r2SCAN+rVV10 with PBEsol's Born charges and ε∞ predicts that perovskite SrTiO3 with 1 Ba for Sr and 1 Zr for Ti in 8 formula units (one quasi-random cell, stress-free, space group R3, pseudocubic axes a ≤ b ≤ c, single domain at 0 K and fixed strain) (remark: this method missed its lab check; seems to include a switch that may be irreversible; the cell is polar, so this may be a frozen ferroelectric's response; omits the quantum motion that keeps real SrTiO3 non-polar) has a c-axis large-signal dielectric constant κ for a ±1 MV/cm field swing of 229, an induced polarization P_ind at E = 1 MV/cm (along c, stiffer polarity) of 5.95 μC/cm², a stored energy density at 1 MV/cm along c (stiffer field polarity) of 2.69 J/cm³, a field-induced polarisation along c at 1 MV/cm, softer sense of 34.35 μC/cm² and an energy stored per unit volume at 1 MV/cm with the field along c in the more easily polarised sense of 6.89 J/cm³.
r2SCAN+rVV10 with PBEsol's Born charges and ε∞ gives a rutile TiO2 supercell (16 formula units) containing 1 interstitial H plus 1 Nd substituting for Ti (energetically most favorable arrangement found, no external stress, P1 space group, axes of the rutile parent cell with a ≤ b, single-domain fixed-cell response at 0 K) (remark: this method missed its lab check; the rutile cell is partly reconstructed; the rutile cell can't hold a distortion that may lower it; seems to include a switch that may be irreversible; the cell is polar, so this may be a frozen ferroelectric's response; undoped rutile TiO2 comes out much too soft) a c-axis large-signal dielectric constant κ for a ±1 MV/cm field swing of 265, an induced polarization P_ind at E = 1 MV/cm (along c, stiffer polarity) of 14.54 μC/cm², a stored energy density at 1 MV/cm along c (stiffer field polarity) of 6.76 J/cm³, a field-induced polarisation along c at 1 MV/cm, softer sense of 32.24 μC/cm² and an energy stored per unit volume at 1 MV/cm with the field along c in the more easily polarised sense of 12.70 J/cm³.
r2SCAN+rVV10 with PBEsol's Born charges and ε∞ predicts that a rock-salt MgO supercell with 2 of its 16 Mg atoms replaced by Zn (one quasi-random cell, stress-free, space group Fmmm, pseudocubic axes a ≤ b ≤ c, single domain at 0 K and fixed strain) (remark: not checked against measurements; r2SCAN+rVV10 misses the rise in permittivity seen in real (Be,Mg)O films) has a c-axis large-signal dielectric constant κ for a ±1 MV/cm field swing of 10.5, a ΔPc at 1 MV/cm of 0.84 μC/cm² and a stored energy density at 1 MV/cm along the c axis of 0.42 J/cm³.
DFT-PBEsol predicts that anatase-type TiO2 containing 1 interstitial Li and 1 Ti-site Y for every 16 formula units (energetically most favorable arrangement found, stress-free cell (P1), referred to ideal anatase axes with a ≤ b, mechanically clamped single-domain response at 0 K) (remark: the same calculation in r2SCAN+rVV10 missed its lab check; seems to include a switch that may be irreversible; the cell is polar, so this may be a frozen ferroelectric's response) has a ΔD/(ε0 ΔE) along b between E = ±1 MV/cm of 102, a b-axis induced polarization at E = 1 MV/cm (stiffer bias polarity) of 5.71 μC/cm², an ESD at 1 MV/cm along b (stiffer bias polarity) of 2.80 J/cm³, a P(1 MV/cm) − P(0) along the softer sense of b of 12.10 μC/cm² and an energy storage density at 1 MV/cm along b, in the softer direction of 2.92 J/cm³.
r2SCAN+rVV10 with PBEsol's Born charges and ε∞ gives TiO2:Zn,F (rutile, 1 Zn_Ti + 2 F_O in 16 f.u.) (lowest-energy configuration found, zero stress, SG C2/m, ideal rutile axes a ≤ b, single-domain, 0 K, strain held fixed) (remark: this method missed its lab check; functionals disagree on whether it's polar; undoped rutile TiO2 comes out much too soft) a c-axis large-signal dielectric constant κ for a ±1 MV/cm field swing of 232, a ΔPc at 1 MV/cm of 20.45 μC/cm² and a stored energy density at 1 MV/cm along the c axis of 7.85 J/cm³.
r2SCAN+rVV10 with PBEsol's Born charges and ε∞ predicts that Na-doped KTaO3 perovskite (4 Na replacing K per 8 f.u.) (one quasi-random cell, stress-free, space group Pmm2, pseudocubic axes a ≤ b ≤ c, single domain at 0 K and fixed strain) (remark: this method missed its lab check; functionals give different space groups; the soft mode is very sensitive to the pseudopotentials) has a ΔD/(ε0 ΔE) along b between E = ±1 MV/cm of 187, a change in polarization along b on applying 1 MV/cm of 16.44 μC/cm² and a charged energy density for a b-axis field of 1 MV/cm of 5.51 J/cm³.
DFT (LDA) gives an anatase TiO2 supercell of 24 formula units with 2 Ti replaced by Ga and 1 O vacancy (minimum-energy configuration found, unstressed, SG Pm, ideal anatase axes a ≤ b, single-domain, T = 0 K, clamped strain) (remark: the same calculation in r2SCAN+rVV10 missed its lab check) a ΔD/(ε0 ΔE) along b between E = ±1 MV/cm of 47.3, a b-axis induced polarization at E = 1 MV/cm (stiffer bias polarity) of 4.09 μC/cm², an ESD at 1 MV/cm along b (stiffer bias polarity) of 2.04 J/cm³, a P(1 MV/cm) − P(0) along the softer sense of b of 4.11 μC/cm² and an energy storage density at 1 MV/cm along b, in the softer direction of 2.05 J/cm³.
r2SCAN+rVV10 with PBEsol's Born charges and ε∞ gives a (001) TiO2/ZrO2 SL (anatase) (2/1 layers, no applied stress, C2/c, ideal anatase a, b, c with a ≤ b, uniform domain at 0 K, clamped) (remark: this method missed its lab check) an effective dielectric permittivity across the layers for a field swing of ±1 MV/cm of 21.9, a change in cross-plane polarization from 0 to 1 MV/cm of 1.85 μC/cm² and an out-of-plane ESD at 1 MV/cm of 0.92 J/cm³.
DFT (LDA) predicts that perovskite (SrTiO3)_8 containing 4 Sr-site Bi and 4 Ti-site Sc (one SQS cell, fully relaxed to zero stress, Cc symmetry, pseudocubic axes with a ≤ b ≤ c, single domain at 0 K, constant strain) (remark: the same calculation in r2SCAN+rVV10 missed its lab check; the cell is polar, so this may be a frozen ferroelectric's response; omits the quantum motion that keeps real SrTiO3 non-polar) has a dielectric constant along a between fields of ±1 MV/cm of 66.6, a ΔPa at E = 1 MV/cm (stiffer polarity) of 5.19 μC/cm², an energy storage density at 1 MV/cm along the a axis, in the stiffer sense of 2.42 J/cm³, a ΔPa at E = 1 MV/cm (softer polarity) of 6.43 μC/cm² and an energy storage density (ESD) at 1 MV/cm in the softer of the ±a directions of 3.01 J/cm³.
r2SCAN+rVV10 with PBEsol's Born charges and ε∞ gives a (001) TiO2/SiO2 SL (anatase) (5/1 layers, no applied stress, I-4m2, ideal anatase a, b, c with a ≤ b, uniform domain at 0 K, clamped) (remark: this method missed its lab check; functionals give different space groups) an effective dielectric permittivity across the layers for a field swing of ±1 MV/cm of 18.7, a change in cross-plane polarization from 0 to 1 MV/cm of 1.57 μC/cm² and an out-of-plane ESD at 1 MV/cm of 0.78 J/cm³.
DFT-PBEsol predicts that (Sc, Li)-codoped rock-salt MgO (1 Sc and 1 Li replacing Mg, 16 formula units) (most stable configuration found, fully relaxed (zero stress), space group I4/mmm, a ≤ b ≤ c in pseudocubic setting, single domain, clamped, 0 K) (remark: not checked against measurements; r2SCAN+rVV10 misses the rise in permittivity seen in real (Be,Mg)O films) has a c-axis large-signal dielectric constant κ for a ±1 MV/cm field swing of 11.6, a ΔPc at 1 MV/cm of 0.93 μC/cm² and a stored energy density at 1 MV/cm along the c axis of 0.47 J/cm³.
DFT (LDA) predicts that perovskite (BaTiO3)_8 containing 4 Ba-site Na and 4 Ti-site Ta (one SQS cell, fully relaxed to zero stress, Cc symmetry, pseudocubic axes with a ≤ b ≤ c, single domain at 0 K, constant strain) (remark: the same calculation in r2SCAN+rVV10 missed its lab check; seems to include a switch that may be irreversible; the cell is polar, so this may be a frozen ferroelectric's response) has a dielectric constant along a between fields of ±1 MV/cm of 192, a ΔPa at E = 1 MV/cm (stiffer polarity) of 9.67 μC/cm², an energy storage density at 1 MV/cm along the a axis, in the stiffer sense of 4.53 J/cm³, a ΔPa at E = 1 MV/cm (softer polarity) of 24.08 μC/cm² and an energy storage density (ESD) at 1 MV/cm in the softer of the ±a directions of 8.19 J/cm³.
r2SCAN+rVV10 with PBEsol's Born charges and ε∞ gives (Mg, Sb) co-doped rutile TiO2 with 1 Mg and 2 Sb on Ti sites in 16 formula units (most stable configuration found, fully relaxed cell, monoclinic Cm, parent rutile axes with a ≤ b, monodomain, constant strain, T = 0 K) (remark: this method missed its lab check; the rutile cell can't hold a distortion that may lower it; functionals disagree on whether it's polar; the cell is polar, so this may be a frozen ferroelectric's response; its symmetry isn't settled; undoped rutile TiO2 comes out much too soft) a c-axis large-signal dielectric constant κ for a ±1 MV/cm field swing of 228, an induced polarization P_ind at E = 1 MV/cm (along c, stiffer polarity) of 18.57 μC/cm², a stored energy density at 1 MV/cm along c (stiffer field polarity) of 6.72 J/cm³, a field-induced polarisation along c at 1 MV/cm, softer sense of 21.57 μC/cm² and an energy stored per unit volume at 1 MV/cm with the field along c in the more easily polarised sense of 7.73 J/cm³.
r2SCAN+rVV10 with PBEsol's Born charges and ε∞ predicts that perovskite SrHfO3 with 1 La_Sr and 1 Na_Sr substitutions in 8 formula units (lowest-energy configuration found, zero stress, space group Pm, pseudocubic axes a ≤ b ≤ c, single-domain response at 0 K and constant strain) (remark: not checked against measurements) has a c-axis large-signal dielectric constant κ for a ±1 MV/cm field swing of 27.9, an induced polarization P_ind at E = 1 MV/cm (along c, stiffer polarity) of 2.33 μC/cm² and a stored energy density at 1 MV/cm along c (stiffer field polarity) of 1.17 J/cm³.